Computed values

Compound, Space group, Theory, Mean Na–neighbor distance (11 nearest neighbors) [Å], Mean Cs–neighbor distance (11 nearest neighbors) [Å]
Cs5Na3Te8, Cm, DFT (PBEsol), 3.742, 3.954